Relaxed structures from a DFT study of these cases:
- the reaction Fe* + Cl* + Hhfac(g) → Fe(hfac)* + HCl(g) at a top Fe atom (originally bonded to 5 Cl) on FeCl2(10-14)
- the reaction Fe(hfac)* + Cl* → Fe vacancy + FeCl(hfac)(g) at a top Fe atom (originally bonded to 5 Cl) on FeCl2(10-14)
- the reaction Fe* + 2 Cl* → Fe vacancy + FeCl2(g) at a top Fe atom (originally bonded to 5 Cl) on FeCl2(10-14)
- the reaction Fe* + 2 Cl* + Hhfac(g) → Fe vacancy + FeCl(hfac)(g) + HCl(g) at a top Fe atom (originally bonded to 5 Cl) on FeCl2(10-14)
- the etch reaction FeCl2(s) + Hhfac(g) → FeCl(hfac)(g) + HCl(g) of bulk FeCl2 (C2/m)
- a top Fe atom (originally bonded to 5 Cl) carrying 1 hfac (the surface has 1 Cl fewer) on FeCl2(10-14)

They can include metastable forms and reference structures, such as a clean host or a free molecule. Learned potentials proposed many of the starting structures, and made any amorphous part.

A slab (C5Cl47F6Fe24HO2, net moment 96 μB), relaxed in r2SCAN+rVV10 with the first 18 atoms held:
85
Lattice="12.7054 0 0 4.7494 11.7843 0 0 0 27.5" pbc="T T F"
Cl 12.694 0.236 6
Cl 2.897 2.197 6.006
Cl 5.807 4.163 6.002
Cl 8.714 6.128 6.001
Cl 11.624 8.093 6
Cl 14.535 10.052 6.007
Cl 7.803 0.85 6.391
Cl 10.709 2.814 6.392
Cl 13.62 4.779 6.391
Cl 3.822 6.742 6.392
Cl 6.731 8.708 6.392
Cl 9.64 10.672 6.392
Fe 10.369 0.434 6.54
Fe 13.275 2.403 6.539
Fe 3.48 4.364 6.538
Fe 6.388 6.33 6.539
Fe 9.296 8.295 6.538
Fe 12.207 10.258 6.539
Cl 10.174 0.479 8.928
Fe 7.786 0.964 8.869
Cl 5.405 1.408 8.885
Cl 13.078 2.434 8.923
Fe 10.696 2.917 8.862
Cl 8.31 3.382 8.865
Cl 3.281 4.413 8.915
Fe 13.603 4.878 8.861
Cl 11.227 5.336 8.893
Cl 6.186 6.378 8.914
Fe 3.806 6.858 8.86
Cl 14.136 7.309 8.923
Cl 9.11 8.347 8.914
Fe 6.719 8.815 8.877
Cl 4.336 9.281 8.933
Cl 12.028 10.306 8.921
Fe 9.637 10.78 8.857
Cl 7.228 11.228 8.949
Cl 2.884 1.857 11.341
Fe 8.241 3.439 11.34
Cl 5.774 3.838 11.304
Cl 8.717 5.828 11.295
Cl 9.67 10.844 11.34
Cl 7.786 1.053 11.365
Fe 5.335 1.445 11.391
Cl 10.673 2.982 11.35
Cl 13.6 4.92 11.352
Fe 11.164 5.358 11.39
Cl 3.816 6.879 11.36
Fe 14.079 7.289 11.422
Cl 11.644 7.747 11.357
Cl 6.737 8.835 11.36
Fe 4.318 9.233 11.415
Fe 7.221 11.247 11.441
Cl 14.568 9.695 11.469
Cl 4.713 11.603 11.68
Fe 2.887 1.946 13.732
Fe 5.738 4.079 13.687
Fe 8.678 6.054 13.68
Fe 11.699 7.804 13.745
Cl 8.115 3.603 13.799
Cl 11.044 5.369 13.846
Cl 7.322 11.226 13.837
Cl 5.28 1.533 13.859
Cl 14.029 7.225 13.888
Fe 14.679 9.782 13.865
Cl 4.228 9.104 13.958
Cl 13.34 2.134 14.236
Cl 3.51 4.234 14.24
Cl 6.43 6.322 14.186
Fe 4.869 11.513 14.171
Cl 9.477 8.195 14.299
Cl 12.445 10.009 14.32
O 15.549 11.644 14.748
F 8.409 0.943 14.866
C 10.482 0.408 15.871
C 9.036 0.888 16.033
O 5.279 11.325 16.09
F 9.002 2.109 16.592
F 8.356 0.062 16.847
C 12.615 0.115 17.018
C 11.301 0.593 16.968
H 10.893 1.094 17.832
F 1.903 0.822 18.055
C 0.719 0.26 18.313
F 5.688 10.837 18.852
F 12.795 1.013 19.226

A slab (C5Cl47F6Fe24HO2, net moment 96 μB), relaxed in r2SCAN+rVV10 with the first 18 atoms held:
85
Lattice="12.7054 0 0 4.7494 11.7843 0 0 0 27.5" pbc="T T F"
Cl 12.694 0.236 6
Cl 2.897 2.197 6.006
Cl 5.807 4.163 6.002
Cl 8.714 6.128 6.001
Cl 11.624 8.093 6
Cl 14.535 10.052 6.007
Cl 7.803 0.85 6.391
Cl 10.709 2.814 6.392
Cl 13.62 4.779 6.391
Cl 3.822 6.742 6.392
Cl 6.731 8.708 6.392
Cl 9.64 10.672 6.392
Fe 10.369 0.434 6.54
Fe 13.275 2.403 6.539
Fe 3.48 4.364 6.538
Fe 6.388 6.33 6.539
Fe 9.296 8.295 6.538
Fe 12.207 10.258 6.539
Cl 10.174 0.479 8.928
Fe 7.786 0.963 8.87
Cl 5.405 1.407 8.886
Cl 13.079 2.433 8.923
Fe 10.696 2.917 8.862
Cl 8.311 3.381 8.867
Cl 3.281 4.413 8.915
Fe 13.603 4.877 8.861
Cl 11.227 5.336 8.893
Cl 6.186 6.378 8.914
Fe 3.806 6.858 8.859
Cl 14.136 7.307 8.922
Cl 9.11 8.347 8.915
Fe 6.719 8.816 8.877
Cl 4.336 9.282 8.933
Cl 12.027 10.306 8.921
Fe 9.637 10.779 8.857
Cl 7.228 11.228 8.95
Cl 2.885 1.86 11.345
Fe 8.241 3.438 11.341
Cl 5.775 3.836 11.305
Cl 8.717 5.826 11.296
Cl 9.669 10.843 11.341
Cl 7.786 1.052 11.366
Fe 5.335 1.444 11.393
Cl 10.674 2.981 11.351
Cl 13.599 4.919 11.351
Fe 11.164 5.358 11.39
Cl 3.816 6.879 11.358
Fe 14.079 7.288 11.419
Cl 11.643 7.747 11.358
Cl 6.737 8.836 11.36
Fe 4.317 9.233 11.417
Fe 7.221 11.249 11.443
Cl 14.567 9.695 11.467
Cl 4.712 11.604 11.682
Fe 2.886 1.943 13.74
Fe 5.738 4.077 13.689
Fe 8.676 6.055 13.681
Fe 11.698 7.807 13.746
Cl 8.115 3.601 13.8
Cl 11.044 5.372 13.848
Cl 7.321 11.222 13.836
Cl 5.281 1.533 13.862
Cl 14.028 7.225 13.884
Fe 14.679 9.778 13.859
Cl 4.228 9.099 13.958
Cl 3.508 4.234 14.236
Cl 6.427 6.319 14.184
Fe 4.87 11.51 14.174
Cl 13.342 2.13 14.254
Cl 9.474 8.196 14.297
Cl 12.45 10.009 14.333
O 15.555 11.64 14.754
F 8.424 0.946 14.88
C 10.487 0.381 15.888
C 9.048 0.883 16.048
O 5.291 11.312 16.09
F 9.036 2.107 16.602
F 8.351 0.072 16.863
C 12.619 0.066 17.034
C 11.3 0.531 16.995
H 10.886 1.006 17.871
F 1.738 1.094 18.099
C 0.739 0.226 18.317
F 6.028 10.842 18.676
F 12.714 0.684 19.342

A slab (C5Cl47F6Fe24HO2, net moment 96 μB), relaxed in r2SCAN+rVV10 with the first 18 atoms held:
85
Lattice="12.7054 0 0 4.7494 11.7843 0 0 0 27.5" pbc="T T F"
Cl 12.694 0.236 6
Cl 2.897 2.197 6.006
Cl 5.807 4.163 6.002
Cl 8.714 6.128 6.001
Cl 11.624 8.093 6
Cl 14.535 10.052 6.007
Cl 7.803 0.85 6.391
Cl 10.709 2.814 6.392
Cl 13.62 4.779 6.391
Cl 3.822 6.742 6.392
Cl 6.731 8.708 6.392
Cl 9.64 10.672 6.392
Fe 10.369 0.434 6.54
Fe 13.275 2.403 6.539
Fe 3.48 4.364 6.538
Fe 6.388 6.33 6.539
Fe 9.296 8.295 6.538
Fe 12.207 10.258 6.539
Cl 10.183 0.471 8.925
Fe 7.796 0.953 8.857
Cl 5.413 1.409 8.886
Cl 13.081 2.442 8.922
Fe 10.693 2.914 8.861
Cl 8.314 3.371 8.882
Cl 3.275 4.416 8.918
Fe 13.595 4.887 8.861
Cl 11.221 5.33 8.895
Cl 6.183 6.393 8.92
Fe 3.799 6.855 8.886
Cl 14.135 7.318 8.904
Cl 9.111 8.338 8.916
Fe 6.737 8.824 8.857
Cl 12.02 10.302 8.919
Fe 9.624 10.783 8.863
Cl 7.236 11.229 8.913
Cl 4.324 9.29 8.956
Cl 7.807 1.026 11.346
Cl 2.928 1.85 11.321
Cl 5.796 3.83 11.327
Cl 8.692 5.793 11.326
Cl 11.618 7.727 11.323
Cl 9.65 10.833 11.339
Fe 5.379 1.432 11.383
Cl 10.681 2.981 11.355
Fe 8.245 3.414 11.383
Cl 13.592 4.933 11.357
Fe 11.147 5.355 11.405
Cl 3.795 6.865 11.379
Fe 14.079 7.285 11.386
Cl 6.734 8.892 11.356
Fe 4.291 9.246 11.408
Fe 7.215 11.269 11.443
Cl 14.535 9.69 11.528
Cl 4.741 11.718 11.514
Fe 2.92 2.006 13.715
Fe 5.799 3.981 13.716
Fe 8.685 5.958 13.715
Fe 11.561 7.96 13.701
Cl 5.309 1.5 13.846
Cl 4.238 9.341 13.805
Fe 0.275 0.009 13.873
Cl 8.155 3.442 13.859
Cl 11.014 5.398 13.867
Cl 13.878 7.236 13.918
Cl 7.339 11.305 13.908
Cl 13.371 2.364 14.01
Fe 14.45 9.572 13.985
Cl 12.187 10.195 14.017
Cl 6.457 6.225 14.241
Cl 3.586 4.234 14.313
Cl 9.339 8.186 14.265
O 17.002 11.688 15.667
O 14.762 10.007 15.83
C 4.524 11.2 16.801
F 1.623 0.903 16.947
C 15.265 9.755 16.953
F 14.9 7.45 17.214
F 6.766 10.568 17.167
C 5.886 11.545 17.438
C 16.404 10.329 17.511
F 13.223 8.76 17.621
C 14.549 8.639 17.733
H 16.703 10.026 18.502
F 5.799 11.663 18.769
F 14.862 8.632 19.034

A slab (C5Cl47F6Fe24HO2, net moment 96 μB), relaxed in r2SCAN+rVV10 with the first 18 atoms held:
85
Lattice="12.7054 0 0 4.7494 11.7843 0 0 0 27.5" pbc="T T F"
Cl 12.694 0.236 6
Cl 2.897 2.197 6.006
Cl 5.807 4.163 6.002
Cl 8.714 6.128 6.001
Cl 11.624 8.093 6
Cl 14.535 10.052 6.007
Cl 7.803 0.85 6.391
Cl 10.709 2.814 6.392
Cl 13.62 4.779 6.391
Cl 3.822 6.742 6.392
Cl 6.731 8.708 6.392
Cl 9.64 10.672 6.392
Fe 10.369 0.434 6.54
Fe 13.275 2.403 6.539
Fe 3.48 4.364 6.538
Fe 6.388 6.33 6.539
Fe 9.296 8.295 6.538
Fe 12.207 10.258 6.539
Cl 10.173 0.48 8.928
Fe 7.785 0.964 8.869
Cl 5.404 1.409 8.883
Cl 13.078 2.434 8.924
Fe 10.694 2.918 8.863
Cl 8.31 3.382 8.865
Cl 3.28 4.414 8.916
Fe 13.602 4.879 8.863
Cl 11.227 5.337 8.894
Cl 6.186 6.378 8.914
Fe 3.806 6.858 8.859
Cl 14.136 7.309 8.921
Cl 9.11 8.347 8.914
Fe 6.719 8.815 8.877
Cl 4.336 9.281 8.935
Cl 12.026 10.307 8.921
Fe 9.635 10.78 8.857
Cl 7.227 11.229 8.948
Cl 2.886 1.859 11.341
Fe 8.239 3.438 11.339
Cl 5.774 3.836 11.305
Cl 8.718 5.825 11.295
Cl 9.669 10.841 11.339
Cl 7.786 1.052 11.363
Fe 5.335 1.442 11.388
Cl 10.674 2.98 11.351
Cl 13.599 4.921 11.354
Fe 11.163 5.356 11.389
Cl 3.816 6.878 11.359
Fe 14.079 7.291 11.416
Cl 11.645 7.746 11.357
Cl 6.737 8.835 11.36
Fe 4.317 9.231 11.42
Fe 7.221 11.247 11.442
Cl 14.569 9.697 11.468
Cl 4.714 11.603 11.681
Fe 2.884 1.936 13.736
Fe 5.739 4.069 13.692
Fe 8.677 6.054 13.683
Fe 11.694 7.814 13.745
Cl 8.115 3.594 13.799
Cl 7.318 11.223 13.836
Cl 5.281 1.527 13.858
Cl 11.039 5.373 13.852
Cl 14.025 7.226 13.886
Fe 14.678 9.758 13.862
Cl 4.233 9.101 13.962
Cl 13.339 2.14 14.232
Cl 3.513 4.228 14.246
Cl 6.434 6.316 14.196
Fe 4.864 11.517 14.169
Cl 9.472 8.208 14.282
Cl 12.45 10.015 14.323
O 15.556 11.648 14.754
F 8.417 0.942 14.882
C 10.492 0.403 15.881
C 9.047 0.884 16.047
O 5.293 11.33 16.087
F 9.016 2.104 16.608
F 8.367 0.057 16.862
C 12.63 0.113 17.019
C 11.312 0.58 16.978
H 10.903 1.072 17.847
F 1.84 1.019 18.04
C 0.751 0.284 18.3
F 5.901 10.876 18.755
F 12.769 0.893 19.276

A molecule (C5ClF6FeHO2, net moment 4 μB), relaxed in r2SCAN+rVV10:
16
C5ClF6FeHO2
Fe 0.286 2.015 1.613
Cl 0.522 3.662 2.931
O -0.494 0.287 1.789
C -0.559 -0.61 0.889
C -1.245 -1.894 1.358
F -0.565 -2.432 2.378
F -2.485 -1.627 1.783
F -1.327 -2.81 0.385
C -0.075 -0.514 -0.413
C 0.557 0.638 -0.87
C 1.077 0.708 -2.306
F 0.493 1.72 -2.96
F 0.84 -0.419 -2.987
F 2.399 0.925 -2.307
O 0.769 1.701 -0.202
H -0.194 -1.35 -1.082
